Compound; Case; Method; Remark; Distance of the 2 nearest-neighbour Zr atoms from the vacant lattice site [angstrom]; d(vacancy–Zr) for the 3rd closest Zr [angstrom]; Distance from the vacancy site to the 4th closest Zr atom [angstrom]; Distance of the 2 nearest-neighbour O atoms from the vacant lattice site [angstrom]; d(vacancy–O) for the 3rd closest O [angstrom]; Distance from the vacancy site to the 4th closest O atom [angstrom]
m-zirconia; O vacancy, O site, CN = 4, charge state 0; r²SCAN; "a lower structure may have been missed; this charge state may not be the stable one"; 2.16; 2.26; 2.28; 2.52; 2.60; 2.61